We ran TASK on Cd4SSe2Te (P3m1) and found that its hole effective mass (harmonic mean over directions) is 0.383 m₀.

When Mg3H4O5 (P-3m1, No. 164) (+1% [1-100] uniaxial strain) is calculated with r2SCAN+rVV10, the hole effective mass (harmonic mean over directions) is 1.378 m₀.

When 2H-lead diiodide (P-3m1, No. 164) (-1.2% isotropic strain within the (0001) plane) is calculated with PBE+D3(BJ), the hole effective mass (harmonic mean over directions) is 0.665 m₀, the strain energy per atom is 1.005 meV per atom and the mean in-plane stress σ∥ (positive = tensile) is -0.327 GPa.

We ran DFT (PBEsol) on HgZnMg2STe3 (Pmm2, No. 25) (+1% isotropic strain within the (001) plane) and found that its hole effective mass (harmonic mean over directions) is 0.531 m₀, its strain energy per atom is 0.745 meV per atom and its mean in-plane stress σ∥ (positive = tensile) is 0.421 GPa.

When SnPbO2 (P4mm, No. 99) is calculated with rev-vdW-DF2, the hole effective mass (harmonic mean over directions) is 1.949 m₀.

We ran rev-vdW-DF2+U on pyrophanite (manganese(II) titanate) (R-3, No. 148) (remark: doubtful) and found that its hole effective mass (harmonic mean over directions) is 2.848 m₀.

When InScN2 (C2/m, No. 12) ((001) biaxial strain, ε∥ = +4.5%, ε⊥ = 0) is calculated with r2SCAN meta-GGA, the hole effective mass (harmonic mean over directions) is 0.579 m₀, the strain energy per atom is 59.07 meV per atom and the mean in-plane stress σ∥ (positive = tensile) is 15.91 GPa.

We ran SCAN on TiHfPb2O6 (P4mm, No. 99) (+2% isotropic strain within the (001) plane) and found that its hole effective mass (harmonic mean over directions) is 0.577 m₀, its strain energy per atom is 8.102 meV per atom and its mean in-plane stress σ∥ (positive = tensile) is 4.830 GPa.

We ran PBE+D3 on fluorite cadmium(II) fluoride (pressurized to 8 GPa) and found that its hole effective mass (harmonic mean over directions) is 2.748 m₀.

When SnGe3SeTe3 (Cm, No. 8) (+2% isotropic strain within the (001) plane) is calculated with DFT-LDA, the hole effective mass (harmonic mean over directions) is 0.281 m₀.

When SiPCl (P1, No. 1) (+0.8% [001] uniaxial strain) is calculated with PBE+D3(BJ) (remark: doubtful: it relaxed to a cell whose proportions differ from the given one's by over 8%), the hole effective mass (harmonic mean over directions) is 0.361 m₀, the strain energy per atom is 0.445 meV per atom and the stress along the uniaxial loading direction (positive for tension) is 0.727 GPa.

When TaLi2SbO6 (R3, No. 146) (+1.2% isotropic strain within the (11-20) plane) is calculated with DFT (PBEsol) (remark: doubtful), the hole effective mass (harmonic mean over directions) is 2.157 m₀.

When Ca2OF2 (Cmmm, No. 65) (pressurized to 3 GPa) is calculated with GLLB-SC (remark: doubtful), the hole effective mass (harmonic mean over directions) is 3.401 m₀.

We ran DFT (PBE) on NbNaS2 (P63/mmc, No. 194) ((10-10) biaxial strain, ε∥ = +3%, ε⊥ = 0) and found that its hole effective mass (harmonic mean over directions) is 0.661 m₀, its strain energy per atom is 16.15 meV per atom and its mean in-plane stress σ∥ (positive = tensile) is 4.738 GPa.

When MnCdTe2 (Cm, No. 8) (-1.5% isotropic strain within the (001) plane) is calculated with DFT (PBE), the hole effective mass (harmonic mean over directions) is 0.300 m₀, the largest local magnetic moment (spin contribution) is 4.641 Bohr magnetons, the strain energy per atom is 3.189 meV per atom and the mean in-plane stress σ∥ (positive = tensile) is -1.001 GPa.

We ran DFT (PBEsol) on cubic perovskite lanthanum aluminum oxide (shear strain of +3.38% between the [001] and [110] directions) (remark: doubtful) and found that its hole effective mass (harmonic mean over directions) is 0.919 m₀.